Silver on the niobium site (5-fold site) in tetragonal BaNb₄O₆ (P4/mmm, #123) (1 in 16) was studied in DFT (PBEsol), where its substitution energy E_sub equals 4.13 eV.

Strontium on the calcium site in rhombohedral Ca₂PtNi₃ (R3̄m, #166) (1 in 8) was studied in DFT (PBEsol), where its substitution energy E_sub equals 0.60 eV.

Within DFT (r2SCAN), hafnium on the titanium site (next to 4 Co, 1 Ir and 9 Ti) in tetragonal Ti₄IrCo (P4/mmm, #123) (1 in 16) is found to have an a-axis length of 3.044 angstrom, a c-axis length of 9.756 angstrom, an average bond length at the dopant site (14 nearest neighbors) of 2.900 angstrom and a change in average atomic volume of 1.449 %.

Within DFT (r2SCAN), In2Al2N3P (Cmm2) is found to have a V/N of 15.0 Å^3/atom.

Within SevenNet-0 (machine-learned potential), the (101̄0) surface of hexagonal Au₅Ag (P6̄2m, #189) (4.3 Å film) is found to have a specific surface energy of 0.91 J/m2.

Within DFT (r2SCAN), gallium on the magnesium site in rhombohedral Mg₂In₃MnS₈ (R3̄m, #166) (1 in 4) is found to have a density of states within about 0.4 eV of the Fermi energy of 0.128 states/eV per atom, a spin polarization ratio near the Fermi energy of 99.91 %, a net spin magnetization integrated over the cell of 9 μB and a highest spin moment of any atom of 4.375 μB.

Within DFT (r2SCAN), Zr3Te2Se (R32) is found to have a V/N of 22.9 Å^3/atom.

Within DFT (LDA), a neutral yttrium antisite on the scandium site in hexagonal YScB₄ (P6/mmm, #191) (24-atom cell, from the pure elements) (remark: doubtful: it includes the strain energy of another functional's geometry) is found to have a formation energy of 0.77 eV.